1. GeO4Ti in Cmmm: HSE06 calculated E_g^dir 2.878 eV
2. Lu3MgO in Pm-3m: r2SCAN atomic volume 20.7 Å3/atom